- SnSiO4 (space group Cmmm), (010) surface, 12.9 Å film: PBE0@PBE electron affinity χ 4.8 eV
- CuPd (space group #166): DFT (PBEsol) ħω_p (directional average) 5.936 eV, free-carrier plasma energy in the ab plane 5.949 eV, bare c-axis plasma frequency ωp,c 5.908 eV, bulk resistivity × MFP, directional mean 8.948 10⁻¹⁶ Ω m², in-plane ρλ product 8.917 10⁻¹⁶ Ω m², out-of-plane (c-axis) ρλ product 9.009 10⁻¹⁶ Ω m²
- NbReSi (space group #157), Si-site Sb (Sb_Si) (6-fold site), substituted fraction x = 1/9: DFT (PBEsol) mean density of states in a window of roughly ±0.4 eV centred on EF 0.505 states/eV per atom
- Mn2NbVO7 (space group #8): r2SCAN+rVV10 (remark: doubtful: it includes the strain energy of another functional's geometry) ΔHf -2.5 eV atom⁻¹
- NiAg(11-20) (space group #187), 6.7 Å thick layer: r2SCAN meta-GGA spin polarization around the Fermi energy -63.72 %
- Cu4I3Br (space group #215): DFT (PBEsol) ΔHf -0.3 eV atom⁻¹
- PdAl2(111) (space group #225), 6.9 Å thick layer: EAM (force field) surface energy 0.9 J/m2
- Ge5STe4 (space group Cm), (010) surface, 8.3 Å film: HSE06 hybrid DFT E_vac − E_VBM 5.1 eV
- Zr2CS MAX phase (space group #194), S-site Cl (Cl_S), substituted fraction x = 1/8: DFT-LDA (remark: doubtful: it includes the strain energy of another functional's geometry) energy of substitution 1.1 eV
- Ge3Sn (space group #12): DFT (PBEsol) unit-cell edge length a 15.46 Å, cell parameter along the b axis 4.158 Å, lattice parameter c 7.206 Å, ρ 5.439 g/cm3, average nearest-neighbour interatomic distance 2.509 Å, ∠(a, c) of the conventional cell 117.4 °
- HfTi2N3(110) (space group #139), 4.3 Å thick layer: AM05 (remark: doubtful: it includes the strain energy of another functional's geometry) surface energy 1.6 J/m2
- GeSb2Te4 (space group #166): optB88-vdW mean density of states in a window of roughly ±0.4 eV centred on EF 0.493 states/eV per atom